Simulation summary

[RPBE at r2SCAN's lattice] 4H-SiC (P63mc), Mg on Si's site, 4H polytype, charge +1, C3v symmetry: average distance between the defect Mg atom and 4 neighboring C atoms = 2.115 angstrom